First-principles data

WS2 (tungsten(IV) sulfide), freestanding sheet, +1% uniaxial strain along a shortest lattice vector by MACE-MPA-0 (machine-learned potential) => E_strained − E_unstrained 1.261 meV atom⁻¹, uniaxial stress (tension positive) 1.362 N/m